Hf₃N₄Ta (space group Pmm2), +0.75% axial strain in the [100] direction by MACE-MPA-0 (machine-learned potential) -> strain energy 0.830 meV atom⁻¹, σ_uniaxial (tensile > 0) 3.087 GPa
CHf₃N₃Zr (space group Pm3̄m), under biaxial strain of -0.8% in the (110) plane by PET-OMat-S (machine-learned potential) -> strain energy 2.400 meV atom⁻¹, half-trace of the in-plane stress tensor (compression negative) -4.051 GPa